When the Pt_Si-Te_Si associate in diamond cubic silicon [Fd-3m] (charge +1, spin 1/2, about Cs symmetry, nucleus: Pt with 3 Si at 2.32 to 2.33 Å and 1 Te at 2.59 Å, part of the defect and with the most spin) is calculated with r2SCAN on HSE06 geometries (remark: transition-metal guests' couplings missed their lab check; much of the isotropic part may be the PAW potential's error; the orbital term is left out, and may be large; in a test radical the isotropic part was over 25% off the all-electron value), the isotropic hyperfine interaction a_iso with platinum-195 is -365 MHz.